Simulation summary

At the level of a mean-field microkinetic model on optB88-vdW//rev-vdW-DF2 (worse than guessing on published processes), NiAl grown by thermal ALD on Al-terminated NiAl(100) with the pulse sequence Ni(iPr-amd)2 → AlCl3 → H2 (doses: 10 Pa for 2 s then 100 Pa for 10 s then 100 Pa for 10 s, with 5 s purges, iPr-amd: N,N'-diisopropylacetamidinate) (remark: this model missed its lab check; the model has no sink for the precursor's carbon, so any that stays limits growth; no growth of NiAl, with solid C favoured; that may be false, as this functional puts deposition too far uphill; not yet steady) shows a net growth per cycle (GPC) of Al at 100 °C of 0.00 atoms/nm², a net growth per cycle (GPC) of Ni at 100 °C of 0.00 atoms/nm², a net growth per cycle (GPC) of Al at 300 °C of -0.012 atoms/nm² and a net growth per cycle (GPC) of Ni at 300 °C of -0.011 atoms/nm². At the level of a mean-field microkinetic model on r2SCAN+rVV10//rev-vdW-DF2 (worse than guessing on published processes), the thermal ALD cycle RuH2(PF3)4 → purge → Al(C2H5)3 → purge for RuAl on the Al/Ru-terminated (110) surface of RuAl (doses: 10 Pa for 2 s then 100 Pa for 10 s, with 5 s purges) (remark: this model missed its lab check; growth from the precursor alone may be false; the slab's lower magnetic state isn't used; unlimited, CVD-like growth from an endless supply of gas, off the film's composition, with solid AlF3 favoured; the co-reactant alone keeps depositing its own metal; the precursor alone deposits more if its residues can form a compound) shows a net growth per cycle (GPC) of Al at 300 °C of 0.00 atoms/nm², a net growth per cycle (GPC) of Ru at 300 °C of 0.45 atoms/nm², a net growth per cycle (GPC) of Al at 400 °C of 0.00 atoms/nm² and a net growth per cycle (GPC) of Ru at 400 °C of 0.54 atoms/nm². According to a mean-field microkinetic model on optB88-vdW//rev-vdW-DF2 (worse than guessing on published processes), thermal ALD of ZrAl3 on Al-terminated D023-ZrAl3(110) from Zr(N(CH3)2)3Cp, then Al(CH3)3, then H2 (doses: 10 Pa for 2 s then 100 Pa for 10 s then 100 Pa for 10 s, with 5 s purges) (remark: this model missed its lab check; the model has no sink for the precursor's carbon, so any that stays limits growth; no growth of ZrAl3, with solid ZrC favoured; that may be false, as this functional puts deposition too far uphill) has a net growth per cycle (GPC) of Al at 200 °C of -0.045 atoms/nm², a net growth per cycle (GPC) of Zr at 200 °C of 0.00 atoms/nm², a net growth per cycle (GPC) of Al at 300 °C of 0.00 atoms/nm² and a net growth per cycle (GPC) of Zr at 300 °C of 0.00 atoms/nm². At the level of a mean-field microkinetic model on RPBE//rev-vdW-DF2 (worse than guessing on published processes), thermal ALD of CuAl2 on Al-terminated θ-CuAl2(001) from Cu(hfac)2, then Al(CH3)2Cl, then H2 (doses: 10 Pa for 2 s then 100 Pa for 10 s then 100 Pa for 10 s, with 5 s purges, hfac: hexafluoroacetylacetonate) (remark: this model missed its lab check; the precursor already loosens a ligand as it lands; the model has no sink for the precursor's carbon, so any that stays limits growth; saturation is unsure, as dense layers rebuild the surface; no growth of CuAl2, with solid C favoured; that may be false, as this functional puts deposition too far uphill) shows a net growth per cycle (GPC) of Al at 200 °C of 0.0056 atoms/nm². At the level of a mean-field microkinetic model on RPBE//rev-vdW-DF2 (worse than guessing on published processes), thermal ALD of Ni2Al3 on Al-terminated Ni2Al3(10-11) from NiCl2, then Al(CH3)2Cl, then H2 (doses: 10 Pa for 2 s then 100 Pa for 10 s then 100 Pa for 10 s, with 5 s purges) (remark: this model missed its lab check; growth may be false or begin too cold, as the functionals may put it too far downhill; growth from the precursor alone may be false; self-limited growth, off the film's composition, with solid C favoured; not yet steady) shows a net growth per cycle (GPC) of Al at 200 °C of 0.096 atoms/nm² and a net growth per cycle (GPC) of Ni at 200 °C of 0.87 atoms/nm². At the level of a mean-field microkinetic model on RPBE//rev-vdW-DF2 (worse than guessing on published processes), thermal ALD of CuAl on Al/Cu-terminated η2-CuAl(001) (axes b < c < a) from Cu(dmap)2, then Al(CH3)3 (doses: 10 Pa for 2 s then 100 Pa for 10 s, with 5 s purges, dmap: 1-dimethylamino-2-propoxide) (remark: this model missed its lab check; growth from the precursor alone may be false; the precursor already loosens a ligand as it lands; the model has no sink for the precursor's carbon, so any that stays limits growth; saturation is unsure, as dense layers rebuild the surface; unlimited, CVD-like growth from an endless supply of gas, off the film's composition, with solid C favoured) shows a net growth per cycle (GPC) of Al at 200 °C of 0.074 atoms/nm², a net growth per cycle (GPC) of Cu at 200 °C of 1.6 atoms/nm², a net growth per cycle (GPC) of Al at 300 °C of 26 atoms/nm², a net growth per cycle (GPC) of Cu at 300 °C of 68 atoms/nm², a net growth per cycle (GPC) of Al at 400 °C of 1100 atoms/nm² and a net growth per cycle (GPC) of Cu at 400 °C of 2400 atoms/nm².